Relaxed structures from a DFT study of Ru(CO)5 adsorbed on Al-terminated RuAl(100) precovered with 3.1 CH3CH(CH2)CH3 per nm²

They can include metastable forms and reference structures, such as a clean host or a free molecule. Learned potentials proposed many of the starting structures, and made any amorphous part.

A slab (Al72C25H45O5Ru55), relaxed in rev-vdW-DF2 with the first 72 atoms held:
202
Lattice="12.6974 0 0 0 12.6974 0 0 0 30" pbc="T T F"
Al 0 0 6
Al 4.233 0 6
Al 8.465 0 6
Al 2.116 2.116 6
Al 6.349 2.116 6
Al 10.581 2.116 6
Al 0 4.233 6
Al 4.233 4.233 6
Al 8.465 4.233 6
Al 2.116 6.349 6
Al 6.349 6.349 6
Al 10.581 6.349 6
Al 0 8.465 6
Al 4.233 8.465 6
Al 8.465 8.465 6
Al 2.116 10.581 6
Al 6.349 10.581 6
Al 10.581 10.581 6
Ru 2.116 0 7.496
Ru 6.349 0 7.496
Ru 10.581 0 7.496
Ru 0 2.116 7.496
Ru 4.233 2.116 7.496
Ru 8.465 2.116 7.496
Ru 2.116 4.233 7.496
Ru 6.349 4.233 7.496
Ru 10.581 4.233 7.496
Ru 0 6.349 7.496
Ru 4.233 6.349 7.496
Ru 8.465 6.349 7.496
Ru 2.116 8.465 7.496
Ru 6.349 8.465 7.496
Ru 10.581 8.465 7.496
Ru 0 10.581 7.496
Ru 4.233 10.581 7.496
Ru 8.465 10.581 7.496
Al 0 0 8.993
Al 4.233 0 8.993
Al 8.465 0 8.993
Al 2.116 2.116 8.993
Al 6.349 2.116 8.993
Al 10.581 2.116 8.993
Al 0 4.233 8.993
Al 4.233 4.233 8.993
Al 8.465 4.233 8.993
Al 2.116 6.349 8.993
Al 6.349 6.349 8.993
Al 10.581 6.349 8.993
Al 0 8.465 8.993
Al 4.233 8.465 8.993
Al 8.465 8.465 8.993
Al 2.116 10.581 8.993
Al 6.349 10.581 8.993
Al 10.581 10.581 8.993
Ru 2.116 0 10.489
Ru 6.349 0 10.489
Ru 10.581 0 10.489
Ru 0 2.116 10.489
Ru 4.233 2.116 10.489
Ru 8.465 2.116 10.489
Ru 2.116 4.233 10.489
Ru 6.349 4.233 10.489
Ru 10.581 4.233 10.489
Ru 0 6.349 10.489
Ru 4.233 6.349 10.489
Ru 8.465 6.349 10.489
Ru 2.116 8.465 10.489
Ru 6.349 8.465 10.489
Ru 10.581 8.465 10.489
Ru 0 10.581 10.489
Ru 4.233 10.581 10.489
Ru 8.465 10.581 10.489
Al 0.002 0.002 11.958
Al 8.464 -0.001 11.963
Al 2.112 2.127 11.977
Al 6.346 2.108 11.957
Al 10.59 2.113 11.964
Al 4.231 4.234 11.958
Al 8.467 4.233 11.967
Al 12.691 4.231 11.966
Al 2.115 6.339 11.977
Al 6.345 6.354 11.959
Al 10.588 6.353 11.965
Al 0.001 8.465 11.954
Al 4.23 8.468 11.955
Al 8.466 8.464 11.964
Al 2.117 10.582 11.972
Al 6.362 10.58 11.978
Al 10.569 10.581 11.979
Al 4.23 12.693 11.954
Ru 2.117 0.029 13.529
Ru 0.033 2.118 13.527
Ru 4.202 2.112 13.501
Ru 8.467 2.144 13.518
Ru 2.112 4.234 13.543
Ru 6.377 4.232 13.514
Ru 10.549 4.233 13.531
Ru 0.031 6.345 13.518
Ru 8.467 6.319 13.523
Ru 4.2 6.354 13.513
Ru 2.119 8.438 13.525
Ru 6.348 8.492 13.509
Ru 10.581 8.492 13.519
Ru 4.26 10.582 13.52
Ru 12.672 10.584 13.518
Ru 6.348 12.662 13.518
Ru 10.58 12.669 13.515
Ru 8.468 10.581 13.559
Al 6.33 2.096 14.728
Al 10.599 2.095 14.748
Al 4.252 4.234 14.732
Al 6.325 6.366 14.734
Al 0.004 8.466 14.748
Al 2.12 10.583 14.734
Al -0.001 0.001 14.775
Al 4.234 0.001 14.771
Al 8.464 0.024 14.757
Al 12.676 4.234 14.771
Al 10.6 6.364 14.757
Al 8.463 8.442 14.758
Al 4.233 8.466 14.777
Al 2.131 2.145 15.076
Al 8.453 4.224 15.077
Al 2.118 6.329 15.078
Al 6.366 10.565 15.063
Al 10.575 10.583 15.066
H 4.656 8.906 16.807
H 12.226 12.277 16.829
H 4.645 3.141 17.002
C 2.125 1.999 17.102
C 8.304 4.4 17.09
C 2.26 6.234 17.101
H 12.48 7.479 17.123
C 6.159 10.475 17.09
C 10.658 10.779 17.094
H 3.88 0.721 17.193
H 7.532 5.184 17.235
H 1.302 1.293 17.334
H 10.657 2.983 17.274
H 3.057 5.484 17.285
H 10.185 5.468 17.273
H 0.589 10.012 17.252
H 0.455 5.063 17.39
H 6.861 7.833 17.386
H 9.701 11.257 17.377
H 5.732 11.448 17.398
H 1.806 2.966 17.536
H 7.86 3.48 17.521
H 2.671 7.189 17.489
H 7.168 10.43 17.544
C 5.299 9.334 17.645
H 10.644 9.779 17.569
C 11.832 11.593 17.649
O 7.839 0.694 17.657
C 3.4 1.526 17.814
C 9.558 4.776 17.892
C 1.022 5.861 17.93
C 4.427 2.648 17.967
C 0.091 7.059 18.099
C 0.308 10.71 18.059
C 10.409 3.543 18.196
C 6.135 8.161 18.151
H 3.639 10.592 18.282
H 1.196 11.305 18.32
H 5.386 2.277 18.362
H 5.508 7.296 18.421
H 10.641 0.528 18.469
H 11.868 6.802 18.647
H 4.054 3.426 18.654
H 11.359 3.8 18.69
H 0.608 7.859 18.653
C 4.282 9.796 18.69
C 7.724 0.561 18.8
C 11.451 12.549 18.78
H 9.856 2.854 18.857
H 0.031 10.105 18.937
H 8.691 6.464 18.975
H 6.712 8.46 19.041
H 3.636 8.967 19.027
H 2.427 0.064 19.122
H 12.306 0.469 19.101
C 3.129 0.907 19.191
H 2.012 4.407 19.234
C 9.221 5.522 19.188
C 1.383 5.306 19.314
H 4.801 10.208 19.571
H 4.056 0.538 19.659
H 11.1 11.974 19.653
H 8.561 4.905 19.821
H 10.123 5.762 19.775
H 2.68 1.659 19.861
H 0.485 5.041 19.897
H 1.947 6.061 19.886
O 8.654 10.128 20.381
C 8.272 11.201 20.506
Ru 7.612 0.328 20.718
C 6.896 2.133 20.922
O 6.471 3.191 21.044
C 6.043 12.314 21.646
C 9.21 0.824 21.723
O 5.118 11.887 22.183
O 10.168 1.122 22.287

A slab (Al72C25H45O5Ru55), relaxed in rev-vdW-DF2 with the first 72 atoms held:
202
Lattice="12.6974 0 0 0 12.6974 0 0 0 35" pbc="T T F"
Al 0 0 6
Al 4.233 0 6
Al 8.465 0 6
Al 2.116 2.116 6
Al 6.349 2.116 6
Al 10.581 2.116 6
Al 0 4.233 6
Al 4.233 4.233 6
Al 8.465 4.233 6
Al 2.116 6.349 6
Al 6.349 6.349 6
Al 10.581 6.349 6
Al 0 8.465 6
Al 4.233 8.465 6
Al 8.465 8.465 6
Al 2.116 10.581 6
Al 6.349 10.581 6
Al 10.581 10.581 6
Ru 2.116 0 7.496
Ru 6.349 0 7.496
Ru 10.581 0 7.496
Ru 0 2.116 7.496
Ru 4.233 2.116 7.496
Ru 8.465 2.116 7.496
Ru 2.116 4.233 7.496
Ru 6.349 4.233 7.496
Ru 10.581 4.233 7.496
Ru 0 6.349 7.496
Ru 4.233 6.349 7.496
Ru 8.465 6.349 7.496
Ru 2.116 8.465 7.496
Ru 6.349 8.465 7.496
Ru 10.581 8.465 7.496
Ru 0 10.581 7.496
Ru 4.233 10.581 7.496
Ru 8.465 10.581 7.496
Al 0 0 8.993
Al 4.233 0 8.993
Al 8.465 0 8.993
Al 2.116 2.116 8.993
Al 6.349 2.116 8.993
Al 10.581 2.116 8.993
Al 0 4.233 8.993
Al 4.233 4.233 8.993
Al 8.465 4.233 8.993
Al 2.116 6.349 8.993
Al 6.349 6.349 8.993
Al 10.581 6.349 8.993
Al 0 8.465 8.993
Al 4.233 8.465 8.993
Al 8.465 8.465 8.993
Al 2.116 10.581 8.993
Al 6.349 10.581 8.993
Al 10.581 10.581 8.993
Ru 2.116 0 10.489
Ru 6.349 0 10.489
Ru 10.581 0 10.489
Ru 0 2.116 10.489
Ru 4.233 2.116 10.489
Ru 8.465 2.116 10.489
Ru 2.116 4.233 10.489
Ru 6.349 4.233 10.489
Ru 10.581 4.233 10.489
Ru 0 6.349 10.489
Ru 4.233 6.349 10.489
Ru 8.465 6.349 10.489
Ru 2.116 8.465 10.489
Ru 6.349 8.465 10.489
Ru 10.581 8.465 10.489
Ru 0 10.581 10.489
Ru 4.233 10.581 10.489
Ru 8.465 10.581 10.489
Al 4.243 0.005 11.987
Al 2.117 2.117 11.954
Al 6.348 2.111 11.96
Al 10.579 2.118 11.951
Al 0.006 4.241 11.961
Al 4.23 4.226 11.977
Al 8.458 4.235 11.965
Al 2.119 6.349 11.957
Al 10.579 6.349 11.956
Al 6.348 6.351 11.959
Al 4.237 8.46 11.973
Al 8.472 8.473 11.988
Al 12.693 8.46 11.972
Al 2.12 10.579 11.952
Al 6.349 10.583 11.963
Al 10.576 10.579 11.954
Al 0 12.694 11.958
Al 8.452 12.69 11.987
Ru 10.559 0.009 13.511
Ru 4.228 2.112 13.521
Ru 8.469 2.089 13.516
Ru 12.69 2.121 13.515
Ru 2.144 4.231 13.522
Ru 6.315 4.233 13.518
Ru 10.581 4.23 13.52
Ru 4.238 6.315 13.537
Ru 8.464 6.38 13.529
Ru 12.695 6.379 13.526
Ru 2.093 8.464 13.52
Ru 6.381 8.461 13.532
Ru 10.588 8.462 13.522
Ru 0.005 10.551 13.5
Ru 4.228 10.607 13.516
Ru 8.464 10.586 13.525
Ru 2.137 12.694 13.513
Ru 6.345 0 13.551
Al 8.439 4.232 14.733
Al 4.234 8.47 14.735
Al 10.583 10.583 14.73
Al -0.001 12.674 14.73
Al 2.115 2.109 14.752
Al 6.348 2.113 14.75
Al 10.573 2.113 14.79
Al 0.021 4.256 14.755
Al 2.117 6.35 14.757
Al 6.356 6.346 14.789
Al 10.579 6.355 14.765
Al 2.116 10.579 14.773
Al 6.348 10.581 14.761
Al 4.229 0.01 15.071
Al 4.229 4.2 15.079
Al 8.509 8.497 15.068
Al 12.681 8.479 15.059
Al 8.46 12.683 15.064
H 10.045 1.806 16.9
H 1.643 10.122 16.928
C 8.801 0.019 17.075
C 3.885 0.072 17.072
C 4.276 3.951 17.091
C 0.196 8.497 17.081
C 8.486 8.637 17.087
H 3.389 1.052 17.234
H 7.635 2.526 17.164
H 4.859 3.017 17.23
H 9.873 6.233 17.195
H 3.68 6.678 17.192
H 5.871 10.83 17.165
H 12.024 11.107 17.174
H 0.751 7.569 17.324
H 7.738 9.423 17.306
H 9.506 11.88 17.252
H 3.103 12.018 17.31
H 3.253 3.696 17.445
H 7.419 6.771 17.361
H 9.45 9.063 17.434
H 5.801 5.407 17.559
H 11.905 8.384 17.566
H 7.887 12.445 17.632
C 9.38 1.303 17.674
C 0.919 9.702 17.693
H 5.872 0.564 17.752
C 8.158 7.392 17.922
C 8.292 2.314 18.026
C 4.858 5.029 18.013
C 12.653 10.834 18.039
C 5.027 12.627 18.087
C 3.907 6.215 18.168
C 9.394 6.523 18.151
C 5.524 11.184 18.156
H 8.716 3.271 18.371
H 0.492 11.738 18.371
H 4.712 10.505 18.467
H 11.129 0.397 18.613
H 2.952 5.887 18.614
H 2.548 8.602 18.64
H 9.15 5.592 18.688
H 10.15 7.072 18.738
H 7.658 1.913 18.833
H 4.334 6.995 18.819
H 11.973 10.521 18.849
C 10.294 1.061 18.878
C 1.784 9.347 18.905
H 6.367 11.063 18.855
H 6.571 8.297 19.118
H 10.711 2.004 19.267
H 5.949 3.649 19.314
C 7.513 7.746 19.267
H 2.293 10.235 19.315
C 5.216 4.466 19.395
C 4.623 0.408 19.487
H 4.3 1.459 19.464
H 9.725 0.58 19.69
H 1.156 8.915 19.702
H 4.312 4.061 19.881
H 7.294 6.848 19.867
H 8.188 8.391 19.854
H 3.781 12.504 19.871
H 5.636 5.244 20.055
H 5.458 0.317 20.203
O 7.529 2.202 21.59
O 2.716 2.224 22.027
C 6.695 2.44 22.346
C 3.669 2.449 22.627
O 5.789 5.833 22.998
C 5.6 4.723 23.236
Ru 5.297 2.842 23.64
C 5.719 1.131 24.474
O 5.978 0.125 24.968
C 4.601 3.41 25.369
O 4.199 3.745 26.394

A slab (Al72C25H45O5Ru55), relaxed in rev-vdW-DF2 with the first 72 atoms held:
202
Lattice="12.6974 0 0 0 12.6974 0 0 0 35" pbc="T T F"
Al 0 0 6
Al 4.233 0 6
Al 8.465 0 6
Al 2.116 2.116 6
Al 6.349 2.116 6
Al 10.581 2.116 6
Al 0 4.233 6
Al 4.233 4.233 6
Al 8.465 4.233 6
Al 2.116 6.349 6
Al 6.349 6.349 6
Al 10.581 6.349 6
Al 0 8.465 6
Al 4.233 8.465 6
Al 8.465 8.465 6
Al 2.116 10.581 6
Al 6.349 10.581 6
Al 10.581 10.581 6
Ru 2.116 0 7.496
Ru 6.349 0 7.496
Ru 10.581 0 7.496
Ru 0 2.116 7.496
Ru 4.233 2.116 7.496
Ru 8.465 2.116 7.496
Ru 2.116 4.233 7.496
Ru 6.349 4.233 7.496
Ru 10.581 4.233 7.496
Ru 0 6.349 7.496
Ru 4.233 6.349 7.496
Ru 8.465 6.349 7.496
Ru 2.116 8.465 7.496
Ru 6.349 8.465 7.496
Ru 10.581 8.465 7.496
Ru 0 10.581 7.496
Ru 4.233 10.581 7.496
Ru 8.465 10.581 7.496
Al 0 0 8.993
Al 4.233 0 8.993
Al 8.465 0 8.993
Al 2.116 2.116 8.993
Al 6.349 2.116 8.993
Al 10.581 2.116 8.993
Al 0 4.233 8.993
Al 4.233 4.233 8.993
Al 8.465 4.233 8.993
Al 2.116 6.349 8.993
Al 6.349 6.349 8.993
Al 10.581 6.349 8.993
Al 0 8.465 8.993
Al 4.233 8.465 8.993
Al 8.465 8.465 8.993
Al 2.116 10.581 8.993
Al 6.349 10.581 8.993
Al 10.581 10.581 8.993
Ru 2.116 0 10.489
Ru 6.349 0 10.489
Ru 10.581 0 10.489
Ru 0 2.116 10.489
Ru 4.233 2.116 10.489
Ru 8.465 2.116 10.489
Ru 2.116 4.233 10.489
Ru 6.349 4.233 10.489
Ru 10.581 4.233 10.489
Ru 0 6.349 10.489
Ru 4.233 6.349 10.489
Ru 8.465 6.349 10.489
Ru 2.116 8.465 10.489
Ru 6.349 8.465 10.489
Ru 10.581 8.465 10.489
Ru 0 10.581 10.489
Ru 4.233 10.581 10.489
Ru 8.465 10.581 10.489
Al 0.004 0.007 11.963
Al 8.46 0.005 11.965
Al 2.118 2.118 11.955
Al 6.347 2.116 11.957
Al 10.582 2.114 11.965
Al 4.229 4.233 11.972
Al 8.476 4.232 11.979
Al 12.686 4.231 11.979
Al 2.117 6.346 11.954
Al 6.348 6.348 11.954
Al 10.581 6.348 11.964
Al 0.006 8.458 11.96
Al 4.233 8.476 11.977
Al 8.46 8.462 11.961
Al 2.115 10.582 11.961
Al 6.352 10.583 11.964
Al 10.581 10.58 11.969
Al 4.234 12.691 11.979
Ru 6.321 0.005 13.522
Ru 0 2.148 13.52
Ru 4.235 2.092 13.526
Ru 8.462 2.142 13.514
Ru 2.088 4.231 13.527
Ru 6.37 4.234 13.514
Ru 8.466 6.32 13.515
Ru 12.694 6.314 13.515
Ru 4.233 6.378 13.522
Ru 2.147 8.469 13.512
Ru 6.318 8.463 13.514
Ru 10.584 8.486 13.519
Ru 4.23 10.586 13.542
Ru 8.497 10.583 13.526
Ru 12.672 10.581 13.518
Ru 2.148 12.696 13.515
Ru 10.58 12.662 13.531
Ru 10.58 4.237 13.554
Al 0.021 0.018 14.741
Al 10.576 2.096 14.75
Al 4.233 4.235 14.741
Al 2.116 6.349 14.749
Al 0.022 8.445 14.738
Al 8.447 8.444 14.736
Al 6.369 10.584 14.746
Al 8.446 0.018 14.762
Al 2.118 2.113 14.761
Al 6.348 2.121 14.781
Al 6.347 6.347 14.769
Al 10.58 6.37 14.778
Al 2.095 10.583 14.765
Al 8.471 4.229 15.051
Al 12.676 4.234 15.087
Al 4.236 8.497 15.066
Al 10.596 10.562 15.074
Al 4.233 12.686 15.078
H 6.805 2.564 16.779
H 2.165 1.658 17.067
C 12.588 4.149 17.116
C 8.223 4.214 17.069
H 0.936 6.708 17.095
C 4.141 8.367 17.083
C 10.505 10.383 17.087
C 4.337 12.607 17.102
H 11.908 0.071 17.173
H 5.759 6.921 17.208
H 6.768 9.238 17.178
H 11.919 3.29 17.33
H 7.835 5.215 17.339
H 11.263 5.862 17.308
H 3.225 7.778 17.286
H 9.716 9.622 17.261
H 4.943 11.701 17.309
H 9.453 12.252 17.339
H 2.318 11.871 17.404
H 4.952 0.757 17.471
H 0.878 3.852 17.523
H 9.221 4.147 17.536
H 3.936 9.371 17.505
H 11.439 9.921 17.468
C 7.313 3.121 17.637
H 8.927 1.67 17.761
C 5.317 7.737 17.842
H 5.548 4.376 17.886
C 12.089 5.377 17.891
C 10.185 11.634 17.913
C 3.043 12.537 17.929
C 2.388 1.214 18.059
C 0.499 6.416 18.068
C 6.43 8.75 18.11
C 11.433 12.489 18.133
C 8.096 2.044 18.381
C 6.154 3.663 18.47
H 1.433 1.176 18.606
H 3.059 1.923 18.574
H 0.134 7.336 18.554
H 7.31 8.278 18.577
H 11.21 0.729 18.669
H 7.46 1.187 18.657
H 1.315 6.002 18.685
H 12.184 11.928 18.716
H 5.492 2.853 18.82
H 6.07 9.545 18.785
H 4.127 6.293 18.971
H 8.587 10.75 19.109
H 10.686 4.285 19.172
C 4.874 7.08 19.155
H 8.532 2.463 19.303
C 11.506 5.013 19.263
H 3.691 10.927 19.256
C 9.526 11.305 19.258
C 3.27 11.942 19.324
H 6.539 4.2 19.351
H 5.722 6.63 19.696
H 11.116 5.902 19.788
H 4.408 7.833 19.812
H 9.298 12.215 19.837
H 12.29 4.559 19.894
H 10.197 10.674 19.865
H 2.332 11.883 19.901
H 3.981 12.563 19.894
O 1.994 7.059 21.906
C 1.302 6.594 22.701
O 10.223 4.473 22.911
C 11.178 4.961 23.33
O 1.608 3.096 23.725
C 1.048 4.092 23.832
Ru 0.107 5.788 24.017
C 11.869 7.486 24.222
O 11.32 8.486 24.335
C 0.509 5.795 25.926
O 0.743 5.793 27.054
